DFT results

Formula, Space group, Functional, Mixing energy relative to MgAl₂O₄ and MgGa₂O₄ in the Fd-3m structure [meV atom⁻¹]
MgAlGaO₄, Imma, RPA@r²SCAN, 7.944